Computed values

At the HSE06 on r²SCAN geometries level, an In atom (with a share of the trapped electrons; neighbours O at 2.11, 2.21, 2.24 and 2.25 Å; nearest metal Zn at 2.58 Å; 1.52 Å from the defect) at an O vacancy (charge 0; the missing O was bonded to 1 In, 1 Ga and 1 Zn; nearest metals In at 1.5 Å, Zn at 1.7 Å, Ga at 2.7 Å, Zn at 2.9 Å and Zn at 3.5 Å) in low-density amorphous structure of InGaZnO₄ at 4.75 grams per cubic centimetre (remark: such values missed their lab check, which had only other elements; a learned potential made the glass; includes a lasting rearrangement of the glass) shows a QCC C_Q for In-115 of -254 MHz and an EFG tensor asymmetry of 0.57.